With HSE06 on r2SCAN geometries, we obtain for a Ga atom (bonded to 4 O at 1.79 to 1.94 Å) in amorphous InGaZnO4 (pristine structure from quench run 5) (remark: such values missed their lab check; a learned potential made the glass) a C_Q(⁷¹Ga) of 26.1 MHz.
Calculations on a C atom (in CH2O; bonded to 2 H and O, and to Ru of the surface) of the adsorbed product of the step OMe* → H2C=O* + H* (earlier: OMe is adsorbed alone) on bare Ru(0001) (coverage 0.99 per nm²) with RPBE ΔSCF on r2SCAN+rVV10 geometries (remark: the product may have lower forms) yield a C 1s core-level binding energy (CLBE, Fermi-level reference, aligned to one measured peak) of 284.33 eV.
With HSE06 ΔSCF on r2SCAN geometries, we obtain for Mg on Si's site next to a vacancy of N in beta-Si3N4 in P63/m (charge -1, on the N site with 3 Si at 1.73 Å, atom: N with 2 Si at 1.65 to 1.66 Å and 1 Mg at 1.94 Å, 1.9 Å from the defect) (remark: such values missed their lab check) a nitrogen 1s core-electron binding energy minus its value at the same site in the defect-free lattice of -2.17 eV and a ΔE_B(N 1s) relative to the perfect-crystal N site average of -2.07 eV.
Calculations on F⁻-assisted hydrolysis of the Si–N bond in the silicon nitride cluster model Si(NH2)2F-NHSiH3 in aqueous solution (3 added explicit waters, c(etchant) = 1 mol/L, associative path instead of the lowest path located) with ωB97M-V/C-PCM//B3LYP-D4 (remark: this method missed its lab check; ωB97M-V's Si-N barriers are far below those from measured etch rates) yield a maximum Gibbs energy rise from the reactants or any minimum to a later transition state at 25 °C of 76.4 kJ mol⁻¹.
With RPBE//rev-vdW-DF2, we obtain for CH3CH2C adsorbate on RuAl(100), Al-terminated (remark: the same calculation in rev-vdW-DF2 missed its lab check) a formation energy relative to CH4(g) and H2(g) of 4.06 eV.
With DFT (PBEsol), we obtain for rutile TiO2 ((101) film strained 25% of the way to the lattice of SnO2, space group P1, the ideal rutile cell's axes, single domain at 0 K and fixed strain) (remark: the same calculation in r2SCAN+rVV10 missed its lab check; its symmetry isn't settled; r2SCAN+rVV10 missed a lab check of how strain shifts anatase's soft mode; undoped rutile TiO2 comes out much too soft) a polarisation response to a 1 MV/cm field normal to the film, in the more polarisable sense of 36.10 μC cm⁻² and a stored energy density U (E = 1 MV/cm, out of plane, softer polarity) of 12.07 J/cm³.
With r2SCAN meta-GGA, we obtain for an asymmetric Σ5 (670)/(9-20) [001] tilt boundary in fcc aluminum (remark: not checked against measurements) a separation work of 1.64 J/m².
Calculations on the reaction SiHFBr2(g) + e⁻ → SiHBr2⁺(g) + F(g) + 2e⁻ with CCSD(T)//ωB97X-D3(BJ) (remark: not checked against measurements) yield a thermochemical onset at 0 K of 14.16 eV.